DFT results

Cd2Hg2STe3 [Pmm2]; Stillinger-Weber (force field); lowest zone-centre optic mode frequency (negative when imaginary) 41.30 cm⁻¹
LaCuTe [P4/nmm], on the lattice of LaAuTe; r2SCAN+SOC; DOS within ~0.2 eV of EF 0.136 states/eV per atom
MgHgS2 [P-4m2], at 2 GPa; DFT (PBEsol); lowest zone-centre optic mode frequency (negative when imaginary) 46.68 cm⁻¹; lattice thermal conductivity at 300 K, averaged over x, y and z 2.236 W/(m K); phonon thermal conductivity perpendicular to the c-axis at 300 K 2.722 W/(m K); c-axis lattice thermal conductivity at 300 K 1.263 W/(m K); lattice thermal conductivity (κxx + κyy + κzz)/3 at 300 K with one isotope per element 2.255 W/(m K)
ZnTiF6 [R-3]; PBEsol+U; theoretical band gap 5.10 eV